Calculated properties

Crystal; Symmetry; Case; Method; Remark; Result
amorphous Ga2O3; -; "Ga atom (bonded to 5 O; 3.50 Å from the defect) at interstitial H (charge +1; as a hydroxyl; nearest metals Ga at 2.5 Å, Ga at 2.7 Å, Ga at 2.8 Å, Ga at 2.8 Å and Ga at 2.8 Å)"; DFT (r2SCAN); "such values missed their lab check; a learned potential made the glass"; "quadrupole coupling C_Q of ⁷¹Ga 16.0 MHz; field-gradient asymmetry η 0.51"
As in place of one Rh atom 1.2 Å below the Rh(110) surface; -; As relaxes off the site; BEEF-vdW on rescaled rev-vdW-DF2 geometries; the same calculation in rev-vdW-DF2 missed its lab check on pure metals; "substitution energy (As taken from gaseous AsH3 minus 3/2 H2, Rh returned to solid Rh) -1.79 eV; segregation energy (from the like site 5.2 Å deep, negative if this site is favored) -0.85 eV"
amorphous HfF4; -; reaction Hf(C2H5)2* + 2 F* → Hf vacancy + HfF2(C2H5)2(g) at a top Hf atom (originally bonded to 6 F), 1.39 nm² supercell; ωB97M-V//r2SCAN+rVV10; "not checked against measurements; one site of one small amorphous model"; desorption energy of the etch product 3.18 eV
monoclinic hafnium(IV) oxide; P21/c; N interstitial, charge +1, atom: Hf with 7 O at 2.05 to 2.30 Å and 1 N at 2.45 Å, 2.4 Å from the defect; r2SCAN ΔSCF; "such values missed their lab check, which had only other elements; the frozen core may make Hf's shifts 10 to 20% too large"; "core-level Hf 4f binding-energy shift (relative to the perfect crystal) 0.12 eV; initial-state part of the Hf 4f shift (relative to the perfect crystal) 0.19 eV; final-state (screening) part of the Hf 4f shift (relative to the perfect crystal) -0.07 eV"
CuAu-I Ga0.5Al0.5As; -; substitutional Ti on the Al site, ordered phase of the alloy; r2SCAN with HSE06 band edges; "less sure for a partly filled d or f shell; this method missed its lab check"; "transition level above valence band (+1/0) 0.76 eV; transition level below conduction band (+1/0) 1.08 eV; transition level above valence band (0/-1) 1.49 eV; transition level below conduction band (0/-1) 0.36 eV"
the reaction Al(CH3)Cl* → Al(CH3)* + Cl* on Co(0001); -; -; optB88-vdW//rev-vdW-DF2; this method puts whole depositions too far uphill; reaction energy (each species adsorbed separately) -0.21 eV
interstitial Cu in amorphous La2Hf2O7; -; q = 0, mean over supercells; DFT (r2SCAN); "not checked against measurements; a learned potential made the glass; charge or spin leaves the guest in some cells"; barrier to migrate 10 Å from its lowest site 1.44 eV
InGaZnO4 quenched into the amorphous state at 270 K ps⁻¹; -; "O atom (bonded to 2 In and 1 Ga; 3.90 Å from the defect) at an O vacancy (charge 0; the missing O was bonded to 2 In, 1 Ga and 1 Zn; nearest metals Zn at 1.8 Å, In at 1.9 Å, In at 2.7 Å, Ga at 3.3 Å and Ga at 3.5 Å)"; DFT (r2SCAN); "not checked against measurements; a learned potential made the glass; includes a lasting rearrangement of the glass; with the core hole its sign may differ"; "initial-state O 1s binding-energy shift (relative to its element's mean in the defect-free film) -0.53 eV; initial-state O 1s binding-energy shift (relative to the same atom without the defect) -0.16 eV"
aluminium (Al); Fm-3m; Pd on Al's site at the intrinsic stacking fault on (111); r2SCAN (VASP); not checked against measurements; "segregation energy (on the site nearest the fault plane, negative if bound) 0.047 eV; segregation energy (on the lowest site near the fault, negative if bound) -0.036 eV"
F atom transfer from adsorbed SiFI3 to the Si-terminated (112) surface of tetragonal MoSi2, leaving SiI3*; -; -; rev-vdW-DF2; "this method missed its lab check; the path may rise further; a lower path, on which other bonds change too, may exist; the barrier may be far too high, as the path may not begin at the reactant's lowest pose; only an estimate, as no saddle converged"; energy of the transition state relative to the gas-phase reactant 0.07 eV
BiH2 + H⁻ channel of DEA to gaseous BiH3; -; -; ωB97M-V//ωB97X-D3(BJ); not checked against measurements; thermochemical threshold energy at 0 K 1.71 eV
gaseous Fe(dmbd)(CO)2⁻; -; doublet, anion of: dicarbonyl(2,3-dimethylbutadiene)iron; ωB97X-D3(BJ); -; "Hirshfeld charge on the Fe atom -0.03 e; Hirshfeld charge on the 2,3-dimethylbutadiene ligand -0.50 e; Hirshfeld charge on each carbonyl ligand -0.24 e; Hirshfeld spin population on the Fe atom 1.25; Hirshfeld spin population on the 2,3-dimethylbutadiene ligand -0.04; lowest Hirshfeld spin population on one carbonyl ligand -0.11"
Al2 Ti1; Cmmm; with lattice parameters ordered a < b; DFT (r2SCAN); not checked against measurements; "Fermi surface area summed over both spins 16.3 Å⁻²; mean Fermi velocity 4.97 ×10⁵ m/s; density of states at the Fermi level 0.364 states/(eV atom)"
reaction Al(C2H5)2(dmap)* → Al(C2H5)2* + dmap* on Al-terminated θ-CuAl2(001); -; dmap: 1-dimethylamino-2-propoxide; harmonic transition-state theory on RPBE//rev-vdW-DF2; "the barrier may be too low, as DFT didn't follow the whole path; the barrier may be far too high, as the path may not begin at the reactant's lowest pose; an earlier saddle may be higher"; "log10 of the forward rate constant in s⁻¹ (200 °C) 0.4; log10 of the forward rate constant in s⁻¹ (300 °C) 2.6; log10 of the forward rate constant in s⁻¹ (400 °C) 4.1; log10 of the backward rate constant in s⁻¹ (300 °C, per site at unit coverages) 3.2; log10 of the reaction probability per collision from the gas (300 °C) -15.7"
(101) surface of α-cristobalite SiO2 with a single-silanol density of 4.9 nm⁻²; -; "C atom (in C2H8NOSi; bonded to 3 H and N; one of 2 alike) of the adsorbed product of the step O-SiH(NMe2)2* + H2O → O-SiH(NMe2)(OH)* + HNMe2 (earlier: SiH(NMe2)3 binds at O-H and loses NMe2 as HNMe2), coverage 0.61 × 10¹⁴ cm⁻²"; r2SCAN on r2SCAN+rVV10 geometries; the product may have lower forms; "Bader charge of C (ground state) 0.41 e; Bader charge of C (with the core hole, counting its charge) -0.73 e; adsorbate's gain of Bader electrons with the core hole (which overstates the charge transfer) 0.06"
Al(C2H5)2Cl* dissociation to Al(C2H5)2* + Cl* on the RhAl(110) surface exposing both Al and Rh; -; -; r2SCAN+rVV10//rev-vdW-DF2; this method puts whole depositions too far uphill; reaction energy (each species adsorbed separately) -0.02 eV